{"compound": "CuNi", "space_group": "#194", "method": "r²SCAN", "spectral width of the hyperbolic regime [eV]": 0.00, "mean interband ε″ (800–2500 nm)": 41}
{"compound": "Co₆Si₂Zr₃", "space_group": "#229", "method": "r²SCAN", "heat of formation [eV atom⁻¹]": -0.50}
{"compound": "Ru₃TaV₂", "space_group": "#123", "method": "r²SCAN", "interband ε2 at 3 eV": 31, "interband ε2 at 5 eV": 14}
{"compound": "Au₄Zn₃", "space_group": "#229", "method": "r²SCAN", "partial DOS of Au 5d states at EF per eV and Au atom": 0.061, "partial DOS of Zn 3d states at EF per eV and Zn atom": 0.007}